Computed values

[r2SCAN+rVV10] BeHg₃Se₄ (space group I4̄2m), (101)-oriented surface: surface energy = 0.4 J/m²
[GGA-PBEsol] Ti5Te4 (space group I4/m), (310) surface: work function = 3.7 eV
[r2SCAN+D4] 1T-PtSe₂: density = 9.06 g/cm³, energy above competing phases = -108 meV/atom, states at Fermi level = 0.03 per eV per atom; vs measured: density 9.53 g/cm³
[HSE] InTeBr (space group P2₁/c): calculated least direct gap = 2.52 eV
[r²SCAN] Cs2NaTmCl6 (space group Fm-3m): highest zone-centre line's slope with pressure = 13.27 cm⁻¹ per GPa, highest zone-centre line's Grüneisen parameter = 1.01, slope with pressure of the highest Raman-active line = 13.27 cm⁻¹ per GPa, least Grüneisen parameter of a zone-centre line above 50 cm⁻¹ = 0.33, bulk modulus under hydrostatic pressure = 22 GPa, highest vibration at Γ, without the longitudinal shift = 291 cm⁻¹
[r²SCAN] Pd₂LaSb₂ (space group P4/nmm), (100)-oriented surface: work function = 4.2 eV
[r²SCAN] DyFe2B2 (space group Fddd): gain of a non-collinear order over the lowest collinear one = 0.0 meV per magnetic atom, gain of a non-collinear order with the crystal held = 0.0 meV per magnetic atom, gain of a non-coplanar order over the lowest flat or collinear one = 0.0 meV per magnetic atom, gain of the lowest order found, collinear or not, over the try's own = 0.0 meV per magnetic atom, lead of the lowest order, collinear or not, over parallel spins = 99 meV per magnetic atom
[r2SCAN, from the optical spectrum] GaFe₄Mn (space group P3̄m1): plasma energy of the free electrons = 4.94 eV
[r²SCAN] IrZr (space group Cmcm): formation energy = -1.0 eV per atom
[a calculation of effective masses (r2SCAN on HSE06's structure, without spin-orbit coupling)] wurtzite GaAs (space group P6₃mc): density-of-states mass of the electrons = 0.06 mₑ, density-of-states mass of the holes = 0.88 mₑ, mean hole mass = 0.55 mₑ, electrons' least distance to the next band, among the states near their edge = 0.05 eV, electron mass in the lightest direction = 0.06 mₑ, electron mass in the heaviest direction = 0.06 mₑ; vs measured: GaAs (F-43m): hole mass 0.5 m_e (averaged), electron mass 0.07 m_e (300 K)
[r2SCAN with the coupling to phonons] Rh₇Ti₄Si₆ (space group Im3̄m): Sommerfeld coefficient γ in r2SCAN, with any correction for spin-orbit coupling = 17.43 mJ/(mol K²)
[r2SCAN+rVV10] Be₃ZnTe₄ (space group P4̄3m): lattice thermal conductivity in its best direction at 300 K by the Boltzmann equation in r2SCAN = 26.14 W/(m K)